First-principles data

Sr3SnTi2O9 (P4/mmm, tetragonal) by rigid-ion Morse (force field) → lowest optical phonon at the zone centre (negative if imaginary) 95.87 cm⁻¹
Ag3AsSe3 (R3c, rhombohedral) by r²SCAN → mean electron mass 0.38 m_e
Hg4SSeTe2 (Pm, monoclinic) by revPBE+D3(BJ) → energy of formation -0.07 eV/atom
ordered WS1.75Se0.25 (P3m1, trigonal), -3% [11-20] uniaxial strain by HSE06@PBE → theoretical band gap 1.35 eV
Be2YN2Cl (P-6m2, hexagonal) by RPBE → mean electron mass 1.08 m_e
wurtzite GaP (P63mc), +0.8% biaxial strain in the (10-10) plane by PBE → hole mass (harmonic mean over directions) 0.235 m_e, energy relative to the unstrained cell 1.248 meV/atom, mean in-plane stress, positive in tension 1.349 GPa; vs expt.: unstrained GaP (zincblende, F-43m): hole mass = 0.5 m_e (300 K)
R8 Si (R-3), -1% uniaxial strain along [0001] by r²SCAN → energy relative to the unstrained cell 0.817 meV/atom, uniaxial stress, positive in tension -1.426 GPa
MgMn2Se4 (Fd-3m, cubic) by SevenNet-0 (machine-learned potential) → bulk modulus 51 GPa
VCuCl2F (C2/m), at 6 GPa by r²SCAN → volume 16.2 Å³/atom
TlGaS2 (P-6m2) by PBE+D3(BJ) (remark: doubtful) → hole mass (harmonic mean over directions) 0.238 m_e
TiWRuAl2 (I4mm, tetragonal), +2% [100] uniaxial strain, lateral dimensions fixed by r²SCAN (remark: doubtful) → energy relative to the unstrained cell 4.011 meV/atom
NiSiN2 (P3m1, trigonal), [11-20]–[0001] shear strain: +3% by PBE → density of states at the Fermi level 0.601 states/eV per atom, mean Fermi velocity 2.528 10⁵ m/s